Simulation summary

| formula | space group | system | functional | result |
|---|---|---|---|---|
| orthorhombic Ba2 F2 S3 Sn1 | Pnma, orthorhombic | free holes | HSE06+SOC | Seebeck coefficient at 900 K and a carrier concentration of 1e+18 cm⁻³ 759 μV K⁻¹; Seebeck coefficient at 900 K and a carrier concentration of 1e+19 cm⁻³ 561 μV K⁻¹; Seebeck coefficient at 900 K and a carrier concentration of 1e+20 cm⁻³ 364 μV K⁻¹; Seebeck coefficient at 900 K and a carrier concentration of 1e+21 cm⁻³ 177 μV K⁻¹ |
| TiBr2 | P-3m1 | - | revPBE+D3 | atomic volume 22.2 A^3/atom |